Computed values

Q: What does r2SCAN ΔSCF on r2SCAN+rVV10 geometries give for a surface Co atom (bonded to 9 Co, and to Cl and Mo of the adsorbate; 0.1 Å above the adsorbate-free surface's top heavy atom; one of 4 alike) beside intact adsorbed MoCl5 on clean Co(0001) (coverage = 1.19/nm2) (remark: its lab check passed, but had no case like this; at best metastable, as a reacted form is lower; about the mean of a spin-split line)?
A: The EB(Co 2p3/2) − EB(substrate Co 2p3/2) is -0.20 eV, the Co 2p3/2 core-level shift excluding final-state screening, relative to the same line of the substrate is -0.14 eV and the screening component of the substrate-referenced cobalt 2p3/2 binding-energy shift is -0.06 eV.

Task: estimate the r2SCAN ΔSCF on r2SCAN+rVV10 geometries result for a surface Co atom (bonded to 7 Si, and to Si of the adsorbate; 0.4 Å below the adsorbate-free surface's top heavy atom) beside reacted SiMe2Cl2 (split into C2H6ClSi (on Co) and Cl (on Co and Si)) on bare CoSi2(111), ending in a Si-Co-Si trilayer (coverage 0.91 per nm²) (remark: its lab check passed, but had no case like this; other products may be lower).
Answer: EB(Co 2p3/2) − EB(substrate Co 2p3/2) 0.04 eV, Co 2p3/2 core-level shift excluding final-state screening, relative to the same line of the substrate 0.18 eV and screening component of the substrate-referenced cobalt 2p3/2 binding-energy shift -0.14 eV